DFT results

- La3NbO7 in C222_1, #20: HSE06 calculated least direct gap 4.67 eV, calculated band gap with spin-orbit coupling 4.47 eV [measured: La3NbO7 (phase not stated): band gap 3.9 eV (powder)]
- C14H15ClHg2I2N2OS in P-1, #2: r²SCAN+rVV10 calculated least direct gap with spin-orbit coupling 2.20 eV